[RPBE] In at the Σ13 (320)[001] symmetric tilt grain boundary in fcc Cu, one solute atom per 0.69 nm² (remark: the same calculation in r2SCAN missed its lab check): solute segregation energy to the lowest-energy site from a substitutional site in bulk Cu (negative if bound) = -0.81 eV